First-principles data

Ba2VO4 (Fmmm) was studied in r²SCAN, where its largest atomic spin magnetic moment equals 0.975 μ_B.

W substituting for Ge in Ge2N2O (Cm) (1 in 12) was studied in r²SCAN (remark: doubtful: two programs disagree under PBEsol), where its largest atomic spin magnetic moment equals 0.836 μ_B.

A slab cut parallel to the (112̄0) plane of BaMoF₆ (thickness t ≈ 11 Å (ordered-cell indices), H substitution at the outermost F sites) was studied in HISS, where its largest atomic spin magnetic moment equals 1.294 μ_B.

The (100) surface plane of Gd₂CuO₄ (#139) (7.7 Å thick) was studied in HSEsol, where its largest atomic spin magnetic moment equals 6.850 μ_B.

Within PBEsol+SOC, a (001) film of NdTeCl (about 8 Å thick) is found to have a largest atomic spin magnetic moment of 2.994 μ_B and a maximum absolute site-resolved orbital moment m_orb of 1.938 μ_B.

Within mBJ, CuSiO₃ (#51) (remark: not the ground state) is found to have a largest atomic spin magnetic moment of 0.792 μ_B.

Within MS-PBEl, zircon-type YbVO₄ (remark: 4f levels left out; 4f moments left out) is found to have a largest atomic spin magnetic moment of 0.000 μ_B.

Er₂Zr₂O₇ (#12) was studied in HSE06, where its largest atomic spin magnetic moment equals 2.955 μ_B.